When C₁₆H₂₀CoN₁₄S₂ (P1̄) is calculated with r2SCAN+rVV10, the cobalt 3d occupation number per atom is 7.2, the centre of gravity of the occupied Co 3d states with respect to the top of the valence band is -1.94 eV, the carbon 2p occupation number per atom is 2.5, the centre of gravity of the occupied C 2p states with respect to the top of the valence band is -6.20 eV, the nitrogen 2p occupation number per atom is 3.1 and the centre of gravity of the occupied N 2p states with respect to the top of the valence band is -5.05 eV.
We ran DFT (r2SCAN) on Ba₂PdGe₆ (P3̄m1) and found that its germanium 4p occupation number per atom is 2.9 and its germanium 4p band centre (filled states only, Fermi level at zero) is -2.89 eV.